First-principles data

1. Ba2OI2(010) slab in Ibam, No. 72: DFT-r2SCAN (remark: about 0.5 eV more on a face of like energy) CBM depth below vacuum (semi-local functional) 2.29 eV, semi-local DFT ionization potential (IP) 5.76 eV
2. Cd8GeSi8Sb15 in C2, No. 5: HSEsol net spin moment 0.0 μB per atom
3. Sc2HfN3(11-22) slab in P-3m1, No. 164: RPA, on RPBE's structures E_ads^RPA(CO) -1.54 eV
4. ScZr3Co2 in Fd-3m: DFT-r2SCAN shear modulus 29 GPa, Young's modulus (Y) 79 GPa
5. Sc4Bi2O in I4/mmm, No. 139: r²SCAN+rVV10 average volume per atom 21 Å3/atom
6. Ta3AlC(130) slab in Cmcm, No. 63: DFT-PBEsol electron work function 4.6 eV
7. Zr5Sb3S in P63/mcm: DFT-r2SCAN formation enthalpy -1.1 eV per atom
8. Hf2Al(310) slab in I4/mcm, No. 140: DFT-r2SCAN electron work function 4.0 eV
9. indium sulfide in R-3c, No. 167: DFT-r2SCAN formation enthalpy -0.7 eV per atom; vs measured: In2S3 (I41/amd): formation enthalpy -355.6 kJ/mol (298 K)
10. Zr3SiC(001) slab in Cmcm, No. 63: learned potential, on a structure that it relaxed and DFT didn't ML-potential ΔE_ads(CO) on the ML-relaxed, not DFT-relaxed, structure -2.54 eV
11. Zr4Al3C6 in P6_3/mmc, No. 194: DFT-r2SCAN minimum site-exchange energy of two unlike atoms 3.21 eV
12. Ag2MgSiSe3S in Pc, No. 7, neutral point defect V_{S}: DFT-r2SCAN net magnetic moment of the vacancy supercell relative to the pristine supercell 0.00 Bohr magnetons
13. Y4ZrSi3 in P-31m: DFT-r2SCAN shear modulus 56 GPa, Young's modulus (Y) 137 GPa
14. Ca8Ta11NbO38 in P2, (10-1) surface: DFT-r2SCAN surface energy γ 1.0 J m-2
15. barium hexatitanate in P-1, No. 2: DFT-r2SCAN bulk modulus B0 137 GPa
16. alpha-tetraarsenic tetrasulfide, point defect Ru_{As}: the study of a defect (r²SCAN+rVV10, against HSE06's band edges) formation energy of the defect with the Fermi level at mid-gap, under growth conditions that favour it 2.76 eV